wurtzite InP in P63mc, Zn on In's site, in the growth that favours it most by r²SCAN+rVV10 with HSE06 band edges => defect formation energy at mid-gap 0.25 eV